DFT results

When La3Ir3Si2 [Pnma] is calculated with r²SCAN, the DOS at the Fermi level (SOC included) is 0.63 per eV per atom and the binding energy per atom relative to free atoms (SOC included) is 6.00 eV/atom.

We ran r²SCAN on NdPt [Pnma, No. 62] and found that its DOS at the Fermi level (SOC included) is 0.55 per eV per atom.

We ran r²SCAN on U3Cu4Ge4 [Immm, No. 71] and found that its DOS at the Fermi level (SOC included) is 0.50 per eV per atom.

When Sr3Rh4Sb4 [I-43m, No. 217] is calculated with r²SCAN, the DOS at the Fermi level (SOC included) is 0.50 per eV per atom.